Within HSE06 hybrid DFT, a two-dimensional crystal of Sb2STe2 (remark: doubtful) is found to have an ionization energy of 5.77 eV. Within r2SCAN meta-GGA, S substituting for Cl in a sheet of TlOCl (1 in 8) (remark: doubtful) is found to have an ionization energy of 7.51 eV.